Calculated properties

crystal	system	theory	remark	result
β-Si3N4(0001) slab terminated by 6.0 NH2 and 6.0 NH per square nanometer of surface	N atom (in C4H13N2Si; bonded to 2 H and Si; accepting an H bond from N) of the adsorbed product of the step N-SiH2(NHtBu)* + NH2 → N-SiH(NH2)(NHtBu)* + H (earlier: SiH2(NHtBu)2 binds at N-H and loses NHtBu as tBuNH2), surface concentration Γ = 0.67 nm⁻²	PBEsol ΔSCF on r²SCAN+rVV10 geometries	its lab check passed, but had no case like this; the product may have lower forms	EB(N 1s) (adsorbate-free surface E_vac = 0, calibrated to one experimental line) 402.77 eV; ΔEB(N 1s) relative to the substrate line 2.22 eV
bare Cu(111) surface	N atom (bonded to 2 C and Mo, and to Cu of the surface; one of 2 alike) of intact adsorbed Mo(NtBu)2(NMe2)2, surface concentration Γ = 0.67 nm⁻²	PBEsol ΔSCF on r²SCAN+rVV10 geometries	its lab check passed, but had no case like this	N 1s binding energy (referenced to the Fermi level, calibrated to one measured line) 398.75 eV
(-111)-oriented monoclinic HfO2 after surface hydroxylation (2.3 × 10¹⁴ terminal and 2.3 × 10¹⁴ bridging OH groups/cm²)	N atom (bonded to O and Co) of intact adsorbed Co(CO)3(NO), surface concentration Γ = 0.76 nm⁻²	PBEsol ΔSCF on r²SCAN+rVV10 geometries	its lab check passed, but had no case like this; a bond of the surface opens	EB(N 1s) (adsorbate-free surface E_vac = 0, calibrated to one experimental line) 405.64 eV
low-cristobalite SiO2 (101) facet terminated by single silanols at 4.9/nm²	N atom (in C8H23N4Ta; bonded to 2 C and Ta) of the adsorbed product of the step O-Ta(NMe2)4* + H → O-Ta(NMe2)3(NMeCH2)* + H2 (earlier: Ta(NMe2)5 binds at O-H and loses NMe2 as HNMe2), surface concentration Γ = 0.61 nm⁻²	HSE06 ΔSCF on r²SCAN+rVV10 geometries	its lab check passed, but had no case like this; the product may have lower forms	EB(N 1s) (adsorbate-free surface E_vac = 0, calibrated to one experimental line) 403.94 eV
clean TiN(100) surface	N atom (in H6NSi2; bonded to 2 Si, and to Ti of the surface) of the adsorbed product of the step SiH3(NSi2H6) → SiH3* + NSi2H6*, surface concentration Γ = 0.86 nm⁻²	r²SCAN ΔSCF on r²SCAN+rVV10 geometries	its lab check passed, but had no case like this; the program warned about the relaxation's electronic state; the product may have lower forms	N 1s binding energy (referenced to the Fermi level, calibrated to one measured line) 397.75 eV; ΔEB(N 1s) relative to the substrate line 0.53 eV; ΔBE_initial(N 1s) vs. substrate peak -0.52 eV; core-hole screening contribution to the N 1s BE shift relative to the substrate signal 1.05 eV